Simulation summary

Compound & Space group & Case & lab value & Theory & Remark & Result \\
\hline
calcium zinc oxide CaZnO$_2$ & R$\bar{3}$m & - & - & rigid-ion Morse (force field) & - & Voigt–Reuss–Hill shear modulus 63.29 GPa; Hill-averaged Young's modulus 165.2 GPa; ΔE (vs. I41/amd phase) -13.64 meV per atom; ν$_{VRH}$ 0.305; longitudinal sound velocity v$_l$ (polycrystalline) 6.671 km/s; S-wave velocity of the polycrystalline material 3.534 km/s \\
TiGeSi$_2$O$_8$ & P3m1 & - & - & revTPSS & - & computed band-gap energy 4.6 eV \\
diiron trioxide & R$\bar{3}$c & (0001) in-plane biaxial strain of -3% & unstrained Fe2O3 (hematite, R-3c): density = 5.25 g/cm³; unstrained Fe2O3 (rhombohedral, R-3c): a = 5.033, c = 13.749 Å & DFT-PBEsol & - & unit-cell parameter a 4.587 Å; c-axis length 13.77 Å; mass density 6.343 g/cm3; mean nearest-neighbour distance 1.861 Å; minimum distance from O to its nearest neighbors 1.861 Å; maximum first-shell O–neighbour separation r$_{max}$ 1.944 Å \\
InSc$_2$BN$_4$ & Cm & (010) in-plane biaxial strain of -0.75% & - & DFT-PBEsol & - & mean atomic volume 12 Å³/atom \\
ruthenium iridium nickel silicide RuIr$_3$Ni$_2$Si$_3$ & P3m1 & - & - & DFT-r2SCAN & - & mean atomic volume 14 Å³/atom \\
hafnium tungsten nitride HfWN$_2$ & P$\bar{6}$m2 & - & - & DFT (LDA) & - & unit-cell parameter a 2.900 Å; c-axis length 5.804 Å; mass density 15.34 g/cm3; mean nearest-neighbour distance 2.175 Å; minimum distance from Hf to its nearest neighbors 2.303 Å; maximum first-shell Hf–neighbour separation r$_{max}$ 2.303 Å \\
intermetallic TaWCo$_6$ & P$\bar{6}$m2 & - & - & PET-OMat-S (machine-learned potential) & - & formation energy from the elements -0.2 eV/atom \\
Bi$_2$SbSe$_3$ & P3m1 & fixed Bi$_2$SbTe$_3$ cell & - & DFT (LDA) & - & average DOS within approximately ±0.4 eV of the Fermi level 0.163 states/eV per atom \\
Sb$_2$SeTe$_2$ & - & two-dimensional crystal & - & HSEsol & doubtful: the step to a band edge, which was taken from another method's bands, may not hold here & computed E$_g$ (direct) 1.215 eV \\
scandium copper indium oxide ScCu$_2$InO$_4$ & C2/m & - & - & MS2 & doubtful: it includes the strain energy of another functional's geometry & formation energy from the elements -1.7 eV/atom \\
tin lead germanide SnPbGe$_2$ & R3m & - & - & PET-OMAD-S (machine-learned potential) & - & Voigt–Reuss–Hill shear modulus 17.73 GPa; Hill-averaged Young's modulus 46.92 GPa; single-crystal elastic constant C11 71.74 GPa; single-crystal elastic constant C12 33.42 GPa; single-crystal elastic constant C13 27.60 GPa; single-crystal elastic constant C33 77.53 GPa \\
PbZnSeTe & R3m & - & - & DFT-PBE & - & formation energy from the elements -0.4 eV/atom \\
scandium manganese aluminum arsenide ScMn$_2$AlAs & I4mm & ferromagnetic (100) planes stacked antiferromagnetically & - & DFT-PBEsol & - & mean atomic volume 15 Å³/atom \\
yttrium(III) nitride & P6$_3$/mmc & input structure in space group P63/mmc & - & DFT-PBE & - & Voigt–Reuss–Hill shear modulus 52.03 GPa; Hill-averaged Young's modulus 137.7 GPa; energy difference ΔE vs. the rock salt (B1) structure 88.04 meV per atom; ν$_{VRH}$ 0.323 \\
Zn2HfSnO6 & R3 & at 16 GPa & - & HSE06@PBE & - & computed band-gap energy 5.1 eV \\
tin cadmium oxide SnCdO$_2$ & P4mm & - & - & LDA+U & - & harmonic mean of the directional hole effective masses 0.650 m_0 \\